Calculated properties

| Crystal | Space group | Method | Result |
|---|---|---|---|
| ZrTiN2 | P4/mmm | r²SCAN | shear modulus 174 GPa; E 429 GPa |
| CdMgSi2As4 | I-4, no. 82 | derived from AMSET without the carriers' screening of phonons (r2SCAN's bands fitted to HSE06's, with spin-orbit coupling), and from the phonons' Boltzmann equation (r2SCAN) | p-type zT_max at 600 K with κ_lat extrapolated from 300 K 0.241 |